Calculated properties

| formula | system | functional | remark | surface-normal component of the infrared intensity per cell [km/mol] |
|---|---|---|---|---|
| otherwise H-covered Si(110) | band of the bend of GeH bonded to Ge and two Si (2 modes per cell) at the reacting site before the step GeH3* → GeH* + H2(g) (at two bonded surface atoms (Ge-GeH3 and Ge-H)), 1.3 nm² cell | PBEsol | not checked against measurements | 1.1 |